Relaxed structures from a DFT study of atomic H adsorbed on Ru(0001) precovered with 2.9 CH2CHCH2 per nm²

They can include metastable forms and reference structures, such as a clean host or a free molecule. Learned potentials proposed many of the starting structures, and made any amorphous part.

A slab (C9H16Ru64), relaxed in rev-vdW-DF2 with the first 32 atoms held:
89
Lattice="10.8425 0 0 -5.4212 9.3898 0 0 0 22.5" pbc="T T F"
Ru 0 1.565 6
Ru 2.711 1.565 6
Ru 5.421 1.565 6
Ru 8.132 1.565 6
Ru -1.355 3.912 6
Ru 1.355 3.912 6
Ru 4.066 3.912 6
Ru 6.777 3.912 6
Ru -2.711 6.26 6
Ru 0 6.26 6
Ru 2.711 6.26 6
Ru 5.421 6.26 6
Ru -4.066 8.607 6
Ru -1.355 8.607 6
Ru 1.355 8.607 6
Ru 4.066 8.607 6
Ru 1.355 0.783 8.138
Ru 4.066 0.783 8.138
Ru 6.777 0.783 8.138
Ru 9.487 0.783 8.138
Ru 0 3.13 8.138
Ru 2.711 3.13 8.138
Ru 5.421 3.13 8.138
Ru 8.132 3.13 8.138
Ru -1.355 5.477 8.138
Ru 1.355 5.477 8.138
Ru 4.066 5.477 8.138
Ru 6.777 5.477 8.138
Ru -2.711 7.825 8.138
Ru 0 7.825 8.138
Ru 2.711 7.825 8.138
Ru 5.421 7.825 8.138
Ru 0 1.571 10.247
Ru 2.723 1.567 10.269
Ru 5.429 1.559 10.251
Ru 8.144 1.565 10.272
Ru -1.354 3.917 10.278
Ru 1.364 3.905 10.281
Ru 4.073 3.903 10.265
Ru 6.776 3.906 10.275
Ru -2.708 6.249 10.256
Ru 0.011 6.258 10.253
Ru 2.713 6.256 10.271
Ru 5.433 6.265 10.272
Ru -4.072 8.607 10.271
Ru -1.345 8.597 10.282
Ru 1.354 8.609 10.274
Ru 4.064 8.602 10.251
Ru 1.362 0.79 12.316
Ru 4.082 0.764 12.331
Ru 6.776 0.789 12.304
Ru 0.005 3.107 12.309
Ru 8.133 3.124 12.314
Ru 1.379 5.477 12.329
Ru 4.058 5.485 12.296
Ru 6.786 5.484 12.31
Ru -2.729 7.826 12.311
Ru 2.707 7.818 12.332
Ru 9.488 0.794 12.375
Ru 5.441 3.144 12.394
Ru 2.704 3.154 12.386
Ru -1.361 5.465 12.384
Ru 0.018 7.828 12.392
Ru 5.417 7.801 12.389
H -2.758 9.372 13.415
C -0.118 6.258 14.41
H 3.153 8.08 14.43
C 4.133 8.622 14.379
C 9.495 0.663 14.543
C 4.191 2.552 14.463
C 2.879 3.143 14.55
H 0.85 5.708 14.481
H 4.246 1.452 14.569
C 5.431 3.26 14.573
C -1.309 5.468 14.557
C -0.048 7.69 14.557
C 5.302 7.806 14.557
H 8.547 1.069 14.912
H 2.091 2.487 14.941
H 6.292 2.696 14.945
H -1.173 4.438 14.905
H 5.128 6.787 14.918
H -0.467 1.128 15.002
H 2.844 4.157 14.966
H 5.381 4.288 14.95
H -2.177 5.972 14.996
H 0.888 8.086 14.967
H -0.941 8.167 14.974
H -4.668 8.292 15.007

A slab (C9H16Ru64), relaxed in rev-vdW-DF2 with the first 32 atoms held:
89
Lattice="10.8425 0 0 -5.4212 9.3898 0 0 0 22.5" pbc="T T F"
Ru 0 1.565 6
Ru 2.711 1.565 6
Ru 5.421 1.565 6
Ru 8.132 1.565 6
Ru -1.355 3.912 6
Ru 1.355 3.912 6
Ru 4.066 3.912 6
Ru 6.777 3.912 6
Ru -2.711 6.26 6
Ru 0 6.26 6
Ru 2.711 6.26 6
Ru 5.421 6.26 6
Ru -4.066 8.607 6
Ru -1.355 8.607 6
Ru 1.355 8.607 6
Ru 4.066 8.607 6
Ru 1.355 0.783 8.138
Ru 4.066 0.783 8.138
Ru 6.777 0.783 8.138
Ru 9.487 0.783 8.138
Ru 0 3.13 8.138
Ru 2.711 3.13 8.138
Ru 5.421 3.13 8.138
Ru 8.132 3.13 8.138
Ru -1.355 5.477 8.138
Ru 1.355 5.477 8.138
Ru 4.066 5.477 8.138
Ru 6.777 5.477 8.138
Ru -2.711 7.825 8.138
Ru 0 7.825 8.138
Ru 2.711 7.825 8.138
Ru 5.421 7.825 8.138
Ru 0.024 1.568 10.247
Ru 2.714 1.567 10.268
Ru 5.42 1.556 10.279
Ru 8.136 1.573 10.26
Ru -1.349 3.914 10.277
Ru 1.362 3.918 10.262
Ru 4.068 3.911 10.261
Ru 6.79 3.909 10.273
Ru -2.699 6.252 10.262
Ru 0.004 6.259 10.274
Ru 2.713 6.25 10.269
Ru 5.426 6.258 10.281
Ru -4.053 8.603 10.278
Ru -1.344 8.604 10.263
Ru 1.372 8.61 10.284
Ru 4.073 8.591 10.257
Ru 1.37 0.752 12.334
Ru 4.072 0.8 12.332
Ru 6.757 0.786 12.34
Ru -0.013 3.138 12.325
Ru 5.452 3.126 12.313
Ru 8.118 3.129 12.348
Ru 6.764 5.449 12.309
Ru 1.357 5.488 12.327
Ru 0.056 7.828 12.343
Ru 2.688 7.82 12.311
Ru 5.438 7.833 12.335
Ru 9.467 0.767 12.359
Ru 2.732 3.112 12.377
Ru -1.361 5.462 12.391
Ru 4.085 5.492 12.388
Ru -2.712 7.813 12.37
H 5.435 0.096 13.44
C 0.015 0.074 14.178
C -1.273 2.227 14.162
H -0.317 2.803 14.347
H 0.976 0.636 14.38
C 2.817 4.719 14.384
C -1.428 6.935 14.436
C 9.643 0.813 14.477
C 2.812 3.283 14.533
H 1.824 5.228 14.453
H -0.447 7.445 14.524
C -2.598 7.762 14.531
H 8.713 2.769 14.605
C -1.415 5.511 14.565
C 3.96 5.571 14.552
H 5.504 8.459 14.634
H 3.728 2.847 14.95
H 3.749 6.595 14.884
H -2.428 8.786 14.888
H 1.901 2.851 14.962
H -2.33 5.053 14.959
H -0.493 5.065 14.953
H 4.844 5.124 15.019
H -3.479 7.279 14.972
H 8.84 0.343 15.05

A slab (C9H16Ru64), relaxed in rev-vdW-DF2 with the first 32 atoms held:
89
Lattice="10.8425 0 0 -5.4212 9.3898 0 0 0 22.5" pbc="T T F"
Ru 0 1.565 6
Ru 2.711 1.565 6
Ru 5.421 1.565 6
Ru 8.132 1.565 6
Ru -1.355 3.912 6
Ru 1.355 3.912 6
Ru 4.066 3.912 6
Ru 6.777 3.912 6
Ru -2.711 6.26 6
Ru 0 6.26 6
Ru 2.711 6.26 6
Ru 5.421 6.26 6
Ru -4.066 8.607 6
Ru -1.355 8.607 6
Ru 1.355 8.607 6
Ru 4.066 8.607 6
Ru 1.355 0.783 8.138
Ru 4.066 0.783 8.138
Ru 6.777 0.783 8.138
Ru 9.487 0.783 8.138
Ru 0 3.13 8.138
Ru 2.711 3.13 8.138
Ru 5.421 3.13 8.138
Ru 8.132 3.13 8.138
Ru -1.355 5.477 8.138
Ru 1.355 5.477 8.138
Ru 4.066 5.477 8.138
Ru 6.777 5.477 8.138
Ru -2.711 7.825 8.138
Ru 0 7.825 8.138
Ru 2.711 7.825 8.138
Ru 5.421 7.825 8.138
Ru 0.014 1.56 10.246
Ru 5.43 1.57 10.25
Ru -1.348 3.919 10.236
Ru 5.425 6.258 10.246
Ru 2.718 1.554 10.276
Ru 8.133 1.554 10.274
Ru 1.36 3.901 10.261
Ru 4.07 3.908 10.278
Ru 6.783 3.918 10.28
Ru -2.704 6.26 10.279
Ru 0.004 6.254 10.277
Ru 2.716 6.26 10.289
Ru -4.056 8.604 10.269
Ru -1.349 8.61 10.26
Ru 1.363 8.609 10.264
Ru 4.084 8.605 10.271
Ru 1.362 0.775 12.334
Ru 9.493 0.769 12.329
Ru 5.416 3.128 12.322
Ru 8.139 3.147 12.32
Ru 2.725 3.17 12.307
Ru 4.045 5.445 12.337
Ru -1.352 5.504 12.343
Ru 1.39 5.481 12.341
Ru -2.678 7.823 12.308
Ru -0.017 7.795 12.324
Ru 2.702 7.835 12.32
Ru 4.052 0.785 12.378
Ru 6.789 0.788 12.375
Ru 0.01 3.136 12.41
Ru 6.769 5.475 12.376
Ru 5.411 7.821 12.376
H 1.368 7.016 13.43
C -0.076 1.656 14.163
C -1.317 3.823 14.155
H 9.807 1.079 14.348
H 8.541 3.287 14.334
C 5.371 1.431 14.398
H 4.489 5.702 14.442
C 5.438 6.292 14.375
C 6.653 0.791 14.539
H 5.362 2.545 14.471
C -0.13 3.066 14.512
C 6.662 5.553 14.538
C 5.313 7.713 14.539
C 4.095 0.791 14.552
H 0.778 1.092 14.587
H -1.374 4.846 14.578
H 3.278 1.422 14.915
H 6.563 4.536 14.931
H 4.336 8.073 14.88
H 7.451 1.414 14.956
H -3.349 6.114 14.981
H -4.678 8.214 15.013
H -1.316 9.171 14.979
H 1.218 9.166 14.951
H 0.664 3.525 15.106

A slab (C9H16Ru64), relaxed in rev-vdW-DF2 with the first 32 atoms held:
89
Lattice="10.8425 0 0 -5.4212 9.3898 0 0 0 22.5" pbc="T T F"
Ru 0 1.565 6
Ru 2.711 1.565 6
Ru 5.421 1.565 6
Ru 8.132 1.565 6
Ru -1.355 3.912 6
Ru 1.355 3.912 6
Ru 4.066 3.912 6
Ru 6.777 3.912 6
Ru -2.711 6.26 6
Ru 0 6.26 6
Ru 2.711 6.26 6
Ru 5.421 6.26 6
Ru -4.066 8.607 6
Ru -1.355 8.607 6
Ru 1.355 8.607 6
Ru 4.066 8.607 6
Ru 1.355 0.783 8.138
Ru 4.066 0.783 8.138
Ru 6.777 0.783 8.138
Ru 9.487 0.783 8.138
Ru 0 3.13 8.138
Ru 2.711 3.13 8.138
Ru 5.421 3.13 8.138
Ru 8.132 3.13 8.138
Ru -1.355 5.477 8.138
Ru 1.355 5.477 8.138
Ru 4.066 5.477 8.138
Ru 6.777 5.477 8.138
Ru -2.711 7.825 8.138
Ru 0 7.825 8.138
Ru 2.711 7.825 8.138
Ru 5.421 7.825 8.138
Ru 1.355 3.916 10.244
Ru 0.006 1.568 10.261
Ru 2.715 1.563 10.264
Ru 5.437 1.566 10.269
Ru 8.134 1.555 10.275
Ru -1.352 3.9 10.26
Ru 4.068 3.903 10.27
Ru 6.787 3.909 10.269
Ru -2.705 6.249 10.251
Ru 0.001 6.254 10.283
Ru 2.722 6.26 10.279
Ru 5.428 6.253 10.266
Ru -4.059 8.599 10.286
Ru -1.347 8.606 10.276
Ru 1.354 8.605 10.254
Ru 4.071 8.605 10.267
Ru 1.329 0.747 12.334
Ru 4.06 0.774 12.32
Ru 9.517 0.772 12.306
Ru 5.415 3.12 12.308
Ru 8.132 3.11 12.322
Ru 1.354 5.47 12.319
Ru 4.084 5.487 12.305
Ru -2.708 7.837 12.332
Ru -0.004 7.823 12.33
Ru 5.42 7.842 12.312
Ru 6.767 0.788 12.386
Ru 0.018 3.098 12.356
Ru 2.745 3.155 12.38
Ru -1.36 5.515 12.363
Ru 6.75 5.466 12.386
Ru 2.72 7.813 12.378
H -2.719 9.372 13.439
C 1.515 3.709 14.393
C 7.991 4.832 14.377
C 1.445 8.665 14.398
C 0.346 2.857 14.48
H 8.139 3.729 14.47
H 1.341 4.804 14.499
C -1.666 5.656 14.497
C 2.651 7.892 14.549
H 0.484 8.099 14.467
C 6.77 0.701 14.559
C 2.867 3.261 14.553
C 6.647 5.302 14.55
H 0.562 1.831 14.812
H 5.812 1.085 14.926
H 3.594 4.008 14.888
H 5.908 4.559 14.871
H -1.863 6.676 14.855
H 2.531 6.875 14.936
H 7.644 1.193 15.002
H 3.018 2.266 14.984
H -0.532 3.268 14.989
H -0.803 5.207 14.999
H 6.515 6.288 15.009
H 3.511 8.419 14.977
